When one He atom in boron-doped amorphous silica (4 B per 15 Si, Si₃₀B₈O₇₂ supercell) (at one cell's bottleneck, in a ring of 8 Si, 2 B and 10 O atoms, centred 2.48 Å from the nearest atom of the undisturbed glass, closest contact He to O 2.55 Å) is calculated with PBE0-D3(BJ) on r²SCAN+rVV10 geometries (remark: not checked against measurements; the glass is a bond-switching model), the gas permeation barrier, taken as the maximum insertion energy along the easiest path through the glass with respect to the free gas is 0.07 eV and the diffusion barrier (highest point on the lowest-barrier path through the glass, relative to the lowest-energy site) is 0.12 eV.
When one H2O molecule in MgSiO₃ in the amorphous state (diffusion bottleneck in a single cell, its center 1.51 Å from the closest atom of the guest-free glass, closest contact d(H–O) = 1.69 Å) is calculated with rev-vdW-DF2 on r²SCAN+rVV10 geometries (remark: not checked against measurements; a learned potential made the glass; for the intact gas, which may also react with the glass; the gas reacts beyond the saddle; one of the path's saddles is unconfirmed, so the barrier may be too low; a lower path may be missing; the top is approximate, as no saddle converged), the gas permeation barrier, taken as the maximum insertion energy along the easiest path through the glass with respect to the free gas is 1.69 eV and the diffusion barrier (highest point on the lowest-barrier path through the glass, relative to the lowest-energy site) is 3.00 eV.